First-principles data

PBEsol run on Cd3Se2Te in P-3m1 finished: DOS within ~0.2 eV of E_F = 0.248 states/eV per atom, arithmetic mean of the Voigt and Reuss shear moduli = 27.54 GPa, Young's modulus E in the Hill approximation = 72.51 GPa, elastic modulus C11 = 99.12 GPa, elastic modulus C12 = 47.21 GPa, elastic modulus C13 = 50.17 GPa